HSE06 on r2SCAN geometries run on Si3Ge (space group P-4m2) in which As replaces 3.12% of the Ge atoms (3.8×10²⁰ cm⁻³), ordered alloy, periodic dopants in charge state q = 0, undoped lattice parameters from r2SCAN, w/o SOC (remark: this method missed its lab check) finished: optical effective mass (undoped host with as many electrons in rigid bands) = 0.422 m_e, unscreened plasma energy (undoped host with as many electrons in rigid bands) = 1.11 eV
HSE06 on r2SCAN geometries run on Si (Fd-3m) with B on 0.781% of the Si sites (3.9×10²⁰ cm⁻³), periodic array of neutral dopants, at the undoped r2SCAN lattice, no spin-orbit coupling (remark: this method missed its lab check) finished: optical effective mass (undoped host with as many holes in rigid bands) = 0.350 m_e, unscreened plasma energy (undoped host with as many holes in rigid bands) = 1.23 eV
r2SCAN on r2SCAN+rVV10 geometries run on 2H-stacked WS2 (P63/mmc) in which bromine substitutes for 1.56% of the sulfur atoms (impurity density 5.7×10²⁰ cm⁻³), bulk layered structure, periodically repeated neutral impurities, r2SCAN+rVV10 lattice of the pure host, spin-orbit coupling not included (remark: the same calculation in HSE06 missed its lab check) finished: optical effective mass (undoped host with as many electrons in rigid bands) = 0.603 m_e, unscreened plasma energy (undoped host with as many electrons in rigid bands) = 1.15 eV
TASK on r2SCAN geometries run on SiGe (F-43m) with B on 0.926% of the Ge sites (2.2×10²⁰ cm⁻³), ordered alloy, periodic array of neutral dopants, at the undoped r2SCAN lattice, no spin-orbit coupling (remark: the same calculation in HSE06 missed its lab check) finished: optical effective mass (undoped host with as many holes in rigid bands) = 0.264 m_e, unscreened plasma energy (undoped host with as many holes in rigid bands) = 1.07 eV
LAK on r2SCAN geometries run on Si3Ge (P-4m2) with Te on 2.08% of the Si sites (7.5×10²⁰ cm⁻³), ordered alloy, periodic array of neutral dopants, site beside 2 Si and 2 Ge, at the undoped r2SCAN lattice, site symmetry mm2, no spin-orbit coupling (remark: the same calculation in HSE06 missed its lab check; another form is close in energy, and other methods may prefer it) finished: optical effective mass (undoped host with as many electrons in rigid bands) = 0.473 m_e, unscreened plasma energy (undoped host with as many electrons in rigid bands) = 2.10 eV
r2SCAN on r2SCAN+rVV10 geometries run on 2H-stacked MoSe2 (P63/mmc) in which vanadium substitutes for 2% of the molybdenum atoms (impurity density 3.2×10²⁰ cm⁻³), bulk layered structure, periodically repeated neutral impurities, r2SCAN+rVV10 lattice of the pure host, spin-orbit coupling not included (remark: the same calculation in HSE06 missed its lab check) finished: optical effective mass (undoped host with as many holes in rigid bands) = 0.960 m_e, unscreened plasma energy (undoped host with as many holes in rigid bands) = 0.681 eV
TASK on r2SCAN geometries run on Si3Ge (space group P-4m2) in which In replaces 1.04% of the Si atoms (3.8×10²⁰ cm⁻³), ordered alloy, periodic array of neutral dopants, site beside 2 Si and 2 Ge, at the undoped r2SCAN lattice, site symmetry mm2, no spin-orbit coupling (remark: the same calculation in HSE06 missed its lab check; another form is close in energy, and other methods may prefer it) finished: optical effective mass (undoped host with as many holes in rigid bands) = 0.295 m_e, unscreened plasma energy (undoped host with as many holes in rigid bands) = 1.33 eV
TASK on r2SCAN geometries run on Si3Ge (space group P-4m2) in which Sb replaces 2.08% of the Ge atoms (2.5×10²⁰ cm⁻³), ordered alloy, periodic dopants in charge state q = 0, undoped lattice parameters from r2SCAN, w/o SOC (remark: the same calculation in HSE06 missed its lab check; the sampled k-points may miss some valleys) finished: optical effective mass (undoped host with as many electrons in jellium) = 0.446 m_e, unscreened plasma energy (undoped host with as many electrons in jellium) = 0.881 eV
LAK on r2SCAN geometries run on 3C-SiC:P (F-43m, 0.926% of C sites, [P] = 4.5×10²⁰ cm⁻³), periodic charge-neutral doping, pristine r2SCAN lattice constants, SOC not included (remark: the same calculation in HSE06 missed its lab check) finished: optical effective mass (undoped host with as many electrons in rigid bands) = 0.337 m_e, unscreened plasma energy (undoped host with as many electrons in rigid bands) = 1.35 eV
LAK on r2SCAN geometries run on 3C-SiC crystal (F-43m) with 3.0×10²¹ tellurium atoms per cubic centimeter incorporated on 6.25% of its carbon sites, periodic charge-neutral doping, pristine r2SCAN lattice constants, SOC not included (remark: the same calculation in HSE06 missed its lab check) finished: optical effective mass (undoped host with as many electrons in rigid bands) = 0.470 m_e, unscreened plasma energy (undoped host with as many electrons in rigid bands) = 4.21 eV
LAK on r2SCAN geometries run on Si3Ge (space group P-4m2) in which As replaces 6.25% of the Ge atoms (7.5×10²⁰ cm⁻³), ordered alloy, periodic dopants in charge state q = 0, undoped lattice parameters from r2SCAN, w/o SOC (remark: the same calculation in HSE06 missed its lab check; the sampled k-points may miss some valleys) finished: optical effective mass (undoped host with as many electrons in jellium) = 0.456 m_e, unscreened plasma energy (undoped host with as many electrons in jellium) = 1.51 eV
TASK on r2SCAN geometries run on Si3Ge (P-4m2) with Ga on 6.25% of the Ge sites (7.5×10²⁰ cm⁻³), ordered alloy, periodic array of neutral dopants, at the undoped r2SCAN lattice, no spin-orbit coupling (remark: the same calculation in HSE06 missed its lab check) finished: optical effective mass (undoped host with as many holes in rigid bands) = 0.315 m_e, unscreened plasma energy (undoped host with as many holes in rigid bands) = 1.82 eV
TASK on r2SCAN geometries run on Ga-doped 4H-SiC (P6₃mc, 1.3×10²¹ cm⁻³, 2.78% of Si sites substituted), dopants: neutral and periodic, site: hexagonal, neighbors: 4 C, lattice: undoped r2SCAN, site symmetry: 3m, SOC: off (remark: the same calculation in HSE06 missed its lab check; another form is close in energy, and other methods may prefer it) finished: optical effective mass (undoped host with as many holes in rigid bands) = 1.01 m_e, unscreened plasma energy (undoped host with as many holes in rigid bands) = 1.35 eV
TASK on r2SCAN geometries run on F-43m SiGe containing 3.7×10²⁰ cm⁻³ of In_Ge defects (1.56% of Ge sites), ordered alloy, periodic dopants in charge state q = 0, undoped lattice parameters from r2SCAN, w/o SOC (remark: the same calculation in HSE06 missed its lab check) finished: optical effective mass (undoped host with as many holes in rigid bands) = 0.273 m_e, unscreened plasma energy (undoped host with as many holes in rigid bands) = 1.36 eV
r2SCAN run on F-43m SiGe containing 7.3×10²⁰ cm⁻³ of In_Ge defects (3.12% of Ge sites), ordered alloy, periodic dopants in charge state q = 0, undoped lattice parameters from r2SCAN, w/o SOC (remark: the same calculation in HSE06 missed its lab check) finished: optical effective mass (undoped host with as many holes in rigid bands) = 0.317 m_e, unscreened plasma energy (undoped host with as many holes in rigid bands) = 1.78 eV
TASK on r2SCAN geometries run on boron-doped 4H-SiC (P6_3mc) with [B_Si] = 3.8×10²⁰ cm⁻³ (0.781% of that sublattice), dopants: neutral and periodic, site: hexagonal, neighbors: 4 C, lattice: undoped r2SCAN, site symmetry: 3m, SOC: off (remark: the same calculation in HSE06 missed its lab check; another form is close in energy, and other methods may prefer it) finished: optical effective mass (undoped host with as many holes in rigid bands) = 1.13 m_e, unscreened plasma energy (undoped host with as many holes in rigid bands) = 0.678 eV